Calculated properties

Crystal	Symmetry	System	Functional	Density of states within about 0.2 eV of the Fermi level [states/eV per atom]
Td-tungsten telluride	-	2D form, 2 monolayers	r2SCAN+rVV10	0.139
tantalum mononitride	P6$_{3}$/mmc	(10$\bar{1}$0) face, film thickness 7.6 Å	PBE	0.487